Calculations on one He atom in amorphous MgSiO3 (at one cell's lowest site, centred 2.64 Å from the nearest atom of the undisturbed glass, closest contact He to O 2.67 Å, at rest) with r²SCAN+rVV10 (remark: a learned potential made the glass) yield a Bader charge on He of -0.02 e, a maximum atomic displacement of the glass of 0.03 Å and a deformation energy of the glass of 0.00 eV.
With DFT (LDA), we obtain for perovskite SrZrO3 with 1 Bi for Sr and 1 Li for Sr in 8 formula units (lowest arrangement found, stress-free, space group Pm, pseudocubic axes a ≤ b ≤ c, single domain at 0 K and fixed strain) (remark: not checked against measurements; the cell is polar, so this may be a frozen ferroelectric's response) an ε_r along c between E = −1 and +1 MV/cm of 38.5, an induced polarization P_ind at E = 1 MV/cm (along c, stiffer polarity) of 3.26 μC/cm2, a dielectric energy density at 1 MV/cm along the stiffer of the ±c directions of 1.63 J/cm³, an induced polarization at 1 MV/cm in the softer direction along the c axis of 3.38 μC/cm2 and an energy storage density at 1 MV/cm in the softer direction along the c axis of 1.71 J/cm³.
With PBE0-D3(BJ)//ωB97X-D3(BJ), we obtain for the product complex of the gas-phase ligand exchange Ga(CH3)3 + BBr3 → Ga(CH3)2Br + BBr2CH3 (singlet) (remark: not checked against measurements) an enthalpy change from the free reactants at 298 K of -156.3 kJ mol⁻¹.
Calculations on PtSSe (Se/Pt/S, bottom to top) atop monolayer HfS2, AbC BaC stacking (stacking written from the bottom layer up, anion sites capitalized, lattice mismatch fully accommodated by strain) with r²SCAN+rVV10 (remark: not checked against measurements) yield a stacking energy with respect to AbC AcB of 16.16 meV per unit cell, an interlayer spacing d (between the facing atomic planes) of 3.187 Å, an electrostatic potential step Δφ across the slab (vacuum above minus below) of -825.0 mV, an in-plane rigid-layer mode frequency of 11.4 cm^-1, an interlayer breathing mode frequency in the rigid-layer approximation of 26.7 cm^-1 and a net electron gain of the top layer from the bottom layer of 2.24 ×10¹² cm⁻².
Calculations on In migration by the interstitial mechanism in theta-Al2O3 (C2/m) (path: the lowest for long-range travel along one line, charge +1) with DFT-PBEsol (remark: not checked against measurements) yield a migration barrier of 0.88 eV.
Calculations on La_Hf defect near the interface between amorphous HfO2 and the amorphous SiO2 beneath it (0.4 Å deep in the a-SiO2 layer measured from interface 2, bonded to 7 O) with hybrid DFT (HSE06) (remark: one site in one model; shallow levels aren't counted) yield a charge state stable throughout the band gap of amorphous HfO2 of -1 e.
With B2GP-PLYP-D3(BJ)//ωB97X-D3(BJ), we obtain for the gas-phase ion-pair formation e⁻ + MgH(NEt2) → Mg(NEt2)⁺ (rearranged) + H⁻ + e⁻ (remark: not checked against measurements) a thermochemical reaction threshold ΔE(0 K) of 8.98 eV.
Calculations on Cd on Mg's site in MgO (Fm-3m) (net spin 1 μB at charge +1 and 0 μB at charge 0) with DFT (r2SCAN) (remark: one charge would lose its carrier to a band; from an extrapolated curve; such barriers missed their lab check, and real ones can be far lower) yield a classical thermal barrier for hole capture from the 1D configuration-coordinate model, starting charge state 0 of 0.19 eV and a hole capture barrier from Marcus theory (initial charge state 0) of 0.19 eV.
Calculations on the overall deposition reaction MoOCl4(g) + 7 SiHCl3(g) → MoSi2(s) + 4 SiCl4(g) + SiCl3OH(g) + 6 HCl(g) with RPBE//rev-vdW-DF2 (remark: this method missed its lab check, putting depositions too far uphill) yield a ΔE_elec of reaction of 0.44 eV, a ΔG at 200 °C with each gas at 1 bar of -1.01 eV, a ΔG at 300 °C with each gas at 1 bar of -1.31 eV and a ΔG at 400 °C with each gas at 1 bar of -1.61 eV.
Calculations on RuO adsorbed on Al/Ru-terminated RuAl(110) with rev-vdW-DF2 (remark: some starts fell apart, so it may be short-lived) yield a Bader charge on the adsorbate (net) of -0.67 e, an adsorbate-induced work function change, one adsorbate per 1.01 nm² of 0.72 eV and a top harmonic vibrational frequency of the adsorbed species of 894 cm^-1.
With rev-vdW-DF2, we obtain for an ordered monolayer of the phosphonic acid C11H26NO3P (R-PO(OH)2 → RPO3H* + ½ H2, R = 11-aminoundecyl) on pristine (111) facet of Ir (coverage 3.93 molecules nm⁻², 1 per surface cell) a number of gauche dihedrals in the tail chains of 0 per cell, a mean count of surface attachment bonds of 2 per molecule and an average O(molecule)–Ir(surface) bond distance of 2.16 Å.
With LAK on r²SCAN geometries, we obtain for an In atom (with a share of the trapped electrons; neighbours O at 2.12, 2.16 and 2.25 Å; nearest metal Zn at 2.80 Å; 1.58 Å from the defect) at an O vacancy with one H 2.2 Å away (charge -1; as H on metal; the missing O was bonded to 2 In and 1 Zn; the metals nearest to the vacant site are In at 1.6 Å, Zn at 1.7 Å, In at 2.4 Å, Ga at 3.3 Å and In at 3.5 Å) in non-crystalline In–Ga–Zn oxide with [In]:[Ga]:[Zn] = 3:1:1 (remark: such values missed their lab check, which had only other elements; a learned potential made the glass; it may ionize in a larger cell; metals trap two of the electrons, and in HSE06 such forms are almost never as stable as charge +1) a quadrupole coupling constant C_Q of ¹¹⁵In of -355 MHz and a quadrupolar asymmetry of 0.69.